Computed values

crystal; theory; remark; electronic reaction energy [eV]; reaction free energy with each gas at 1 bar (200 °C) [eV]; reaction free energy with each gas at 1 bar (300 °C) [eV]; reaction free energy with each gas at 1 bar (400 °C) [eV]
the reaction MoCl5(g) + 5/4 CH3OH(g) → Mo(s) + 5/4 CO(g) + 5 HCl(g); rev-vdW-DF2; this method missed its lab check, putting depositions too far uphill; 2.64; -0.39; -0.91; -1.44
reaction Rh(CH2CHCH2)(CO)2(g) + 2 N2O(g) → Rh(s) + CO2(g) + C2H2(g) + 2 CO(g) + 3/2 H2(g) + 2 N2(g); RPBE//rev-vdW-DF2; this method missed its lab check, putting depositions too far uphill; -1.24; -4.68; -5.29; -5.90
the reaction Ru(EtCp)2(g) + 37/3 O3(g) → Ru(s) + 14 CO2(g) + 9 H2O(g); rev-vdW-DF2; this method missed its lab check, putting depositions too far uphill; -92.28; -98.27; -99.63; -100.96
reaction Ti(N(CH3)2)3Cp(g) + 1/2 [AlI3]2(g) + 7/2 H2(g) → TiAl(s) + CpH(g) + 3 HN(CH3)2(g) + 3 HI(g); rev-vdW-DF2; this method missed its lab check, putting depositions too far uphill; 4.70; 3.15; 2.78; 2.44